formula  case  functional  remark  root-mean-square width of the entire electron spin resonance spectrum arising from indium, gallium and hydrogen hyperfine interactions [mT]  second-moment width √M2 of the full In, Ga and H ESR hyperfine envelope omitting the nucleus with the largest share of M2 [mT]  unpaired-spin participation ratio relative to the cell size (about 170 atoms)
melt-quenched amorphous InGaZnO₄ (quench rate 3 K/ps)  O vacancy (charge +1; the missing O was bonded to 1 In, 1 Ga and 2 Zn; nearest metals Ga at 1.8 Å, Zn at 2.1 Å, Zn at 2.5 Å, In at 2.6 Å and Ga at 3.5 Å)  HSE06 on r2SCAN geometries  not checked against measurements; a learned potential made the glass; it may ionize in a larger cell; this form is never the stable one in HSE06  58.8  14.9  0.044